First-principles data

the reaction CCCHCHO* → CHCHCC* + O* on Ir(100) by r2SCAN+rVV10//rev-vdW-DF2 (remark: the same calculation in rev-vdW-DF2 missed its lab check) → transition-state energy relative to the adsorbed reactant 0.88 eV
the reaction Ti(CH3)Cl3* → Ti(CH2)Cl3* + H* on Al-terminated Al3Ti(110) precovered with 5.7 C2H5 per nm², 1.4 nm² cell by r2SCAN+rVV10//rev-vdW-DF2 (remark: the same calculation in rev-vdW-DF2 missed its lab check on clean surfaces' barriers; an adsorbed state may be short-lived; the layer rearranges into a higher form than its reference, and a lower one may exist; a lower path may have been missed) → transition-state energy relative to the adsorbed reactant 1.95 eV